DFT results

Fm-3m LiF(100) on P212121 BeO2H2(001) was studied in r²SCAN+rVV10 with HSE06 band edges, where its ΔE_v (LiF relative to BeO₂H₂) equals -1.64 eV and its ΔE_c (LiF relative to BeO₂H₂) equals 2.61 eV. I41/a SrWO4(001) on P-43m Cu3TaS4(100) was studied in r²SCAN+rVV10 with HSE06 band edges, where its ΔE_v (SrWO₄ relative to Cu₃TaS₄) equals -2.91 eV and its ΔE_c (SrWO₄ relative to Cu₃TaS₄) equals 0.194 eV. Within r²SCAN+rVV10 with HSE06 band edges, a LiF (100)/MgH₂ (110) junction is found to have a ΔE_v (LiF relative to MgH₂) of -4.03 eV and a ΔE_c (LiF relative to MgH₂) of 2.94 eV. Fm-3m MgO(100) on R-3m Ca2AsI(10-14) was studied in r²SCAN+rVV10 with HSE06 band edges, where its ΔE_v (MgO relative to Ca₂AsI) equals -3.00 eV and its ΔE_c (MgO relative to Ca₂AsI) equals 1.59 eV. Within r²SCAN+rVV10 with HSE06 band edges, Pm-3m SrTiO3(100) on Fm-3m BaTe(100) is found to have a ΔE_v (SrTiO₃ relative to BaTe) of -2.52 eV and a ΔE_c (SrTiO₃ relative to BaTe) of -1.23 eV. Within r²SCAN+rVV10 with HSE06 band edges, a Rb₂ZnCl₄ (001)/SrTiO₃ (110) junction is found to have a ΔE_v (Rb₂ZnCl₄ relative to SrTiO₃) of -1.99 eV and a ΔE_c (Rb₂ZnCl₄ relative to SrTiO₃) of 0.639 eV. a SrCO₃ (101)/t-ZrO₂ (001) junction was studied in r²SCAN+rVV10 with HSE06 band edges, where its ΔE_v (SrCO₃ relative to ZrO₂) equals 0.500 eV and its ΔE_c (SrCO₃ relative to ZrO₂) equals 1.21 eV. a MgAl₂O₄ (110)/Si (110) junction was studied in r²SCAN+rVV10 with HSE06 band edges, where its ΔE_v (MgAl₂O₄ relative to Si) equals -4.33 eV and its ΔE_c (MgAl₂O₄ relative to Si) equals 1.83 eV.